Simulation summary

At the DFT-r2SCAN level, the Ra2Si (111) surface in Fm-3m (9.3 Å slab) shows an ionization potential of 1.98 eV.

At the DFT-r2SCAN level, Rb on the Ba site in BaTi2HfO6 in Pmn21 (1 out of 4) shows an energy of substitution of 1.83 eV.

According to DFT-r2SCAN, the Y3Sc2 (11-20) surface in R-3m (5.1 Å slab) has an avg. NN distance rNN of 3.221 Å, a z_max − z_min of the slab's atomic positions of 3.402 Å and a minimum nearest-neighbour distance of 2.953 Å.

According to DFT-r2SCAN, the Sr2LaF8 (001) surface in Immm (12.1 Å slab) has an electronic density of states near the Fermi level (within about 0.2 eV) of 0.730 states/eV per atom.